Mg(OH)2/Bi2Se3 van der Waals heterostructure; r2SCAN+rVV10 (remark: unreliable, as it has next to no gap); binding energy: 12.6 meV/Å²; spacing: 2.43 Å; interface dipole: -0.329 eV
WSTe on BiTeI; r2SCAN+rVV10 (remark: unreliable, as it has next to no gap); binding energy: 13.8 meV/Å²; spacing: 3.83 Å; interface dipole: -0.142 eV
PbO/ZrSe3 van der Waals heterostructure; r2SCAN+rVV10; binding energy: 12.9 meV/Å²; spacing: 3.66 Å; interface dipole: -0.237 eV
PtTeSe/WSi2N4 van der Waals heterostructure; r2SCAN+rVV10; binding energy: 17.1 meV/Å²; spacing: 3.36 Å; interface dipole: 0.218 eV
MgPSe3/SnSb2Te4 van der Waals heterostructure; r2SCAN+rVV10; binding energy: 12.8 meV/Å²; spacing: 3.65 Å; interface dipole: -0.0517 eV
WTeS/Mo0.75W0.25S2 van der Waals heterostructure; r2SCAN+rVV10; binding energy: 17.9 meV/Å²; spacing: 3.37 Å; interface dipole: 0.0210 eV
LaOI/Bi2Se3 van der Waals heterostructure; r2SCAN+rVV10; binding energy: 11.2 meV/Å²; spacing: 3.60 Å; interface dipole: -0.0920 eV
arsenene/BiTeBr van der Waals heterostructure; r2SCAN+rVV10; binding energy: 10.7 meV/Å²; spacing: 3.51 Å; interface dipole: -0.0613 eV
WTeS/Mo0.25W0.75Te2 van der Waals heterostructure; r2SCAN+rVV10; binding energy: 17.8 meV/Å²; spacing: 3.60 Å; interface dipole: 0.135 eV
SrFI on SnS2; r2SCAN+rVV10; binding energy: 9.96 meV/Å²; spacing: 3.65 Å; interface dipole: -0.0473 eV
PtSe2/PtTe2 van der Waals heterostructure; r2SCAN+rVV10; binding energy: 15.4 meV/Å²; spacing: 3.52 Å; interface dipole: 0.187 eV
PtTeSe/Sb2Te3 van der Waals heterostructure; r2SCAN+rVV10; binding energy: 16.3 meV/Å²; spacing: 3.37 Å; interface dipole: 0.222 eV
BiTeCl/HfSeS van der Waals heterostructure; r2SCAN+rVV10; binding energy: 10.6 meV/Å²; spacing: 3.25 Å; interface dipole: -0.0300 eV
ZrNBr/GeH van der Waals heterostructure; r2SCAN+rVV10; binding energy: 8.64 meV/Å²; spacing: 2.70 Å; interface dipole: -0.0501 eV
ZnPS3/SnSe2 van der Waals heterostructure; r2SCAN+rVV10; binding energy: 12.9 meV/Å²; spacing: 3.55 Å; interface dipole: -0.0508 eV
ZrSe2/BiClTe van der Waals heterostructure; r2SCAN+rVV10; binding energy: 12.6 meV/Å²; spacing: 3.55 Å; interface dipole: 0.115 eV